Simulation summary

At the DFT (PBE) level, ZnNi2O4 spinel (+3.6% biaxial strain parallel to (111)) shows a net spin moment of 0.29 Bohr magnetons per atom.

According to PET-OMAD-S (machine-learned potential), D022 NbAl3 in I4/mmm has a volume of 15.7 Å^3/atom.